DFT results

1. ZnGeSbAs (Cc): HSE06 valence-band N_v*K* at the HSE06 level 1.1, HSE06 hole effective mass along the lightest direction 0.13 mₑ, HSE06-calculated hole mass m_h along the highest-mass direction 0.48 mₑ, smallest HSE06-calculated vertical energy distance from the hole band to the next band near the VB edge 0.06 eV, assured HSE06 complexity factor for holes 1.1, assured hole density-of-states effective mass (HSE06) 0.24 mₑ